Computed values

When rhombohedral Br6 Mn1 Na2 Pb1 (R3, #146) is calculated with r2SCAN+U+rVV10, the formation enthalpy is -1.38 eV per atom.